Simulation summary

Within HISS, the As_Ga substitutional defect near the Al₂O₃/In₀.₅Ga₀.₅As(001) interface (cation-terminated In₀.₅Ga₀.₅As face) (6.5 Å into the In0.5Ga0.5As from interface 1, the upper cation-terminated (001) face of In0.5Ga0.5As against Al2O3, at a site bonded to 4 As) (remark: one site in one model; shallow levels aren't counted) is found to have a lowest-energy charge state with the Fermi level at the In₀.₅Ga₀.₅As valence band edge of 1 e and a q(EF = E_CBM), In₀.₅Ga₀.₅As of 0.00 e.